| Compound | Space group | Theory | Result |
|---|---|---|---|
| Ac2ZnTiO6 | P4mm | r2SCAN | m_h* (ab plane) 1.1 mₑ; hole effective mass along the c axis 0.96 mₑ |
| monoclinic CuNb₁₃O₃₃ | C2/m, No. 12 | r2SCAN | electron effective mass along [010] 0.45 mₑ; electron effective mass along [001] 0.99 mₑ |
| orthorhombic AgBa₂Se₃ | Cmcm, No. 63 | r2SCAN+rVV10 | real permittivity ε′ at 633 nm 3.0; optical dielectric constant (imaginary part, 633 nm) 0.70 |
| monoclinic Ba₆ClI₃Si₂ | C2/m, No. 12 | r2SCAN+rVV10 | Ba–Si nearest-neighbor distance 3.04 Å; Ba–Cl nearest-neighbor distance 3.32 Å; Ba–I nearest-neighbor distance 3.62 Å |
| Ni2RhZnN | P4/mmm | r2SCAN | interband imaginary permittivity ε″ at 3 eV 6.3; interband imaginary permittivity ε″ at 5 eV 9.0 |
| tetragonal Mg₁₄MnNiO₁₆ | P4/mmm, No. 123 | r2SCAN+U | formation energy -2.86 eV per atom |
| Sr4Cu3Mn2O4S4 | Ibam | r2SCAN | stiffness coefficient c11 201 GPa; stiffness coefficient c12 63.5 GPa; stiffness coefficient c13 59.2 GPa; stiffness coefficient c22 200 GPa; stiffness coefficient c23 59.2 GPa; stiffness coefficient c33 108 GPa |
| orthorhombic Au₂CuIn₂MgY₃ | Amm2, No. 38 | r2SCAN | σ_abs/V for a small spherical nanoparticle in water at λ = 400–700 nm 19 μm²/μm³; σ_abs/V for a small spherical nanoparticle in water at λ = 700–1350 nm 4.7 μm²/μm³ |